Computed values

* orthorhombic AsBiSr (space group Cmcm): r2SCAN+rVV10 heat of formation -0.82 eV per atom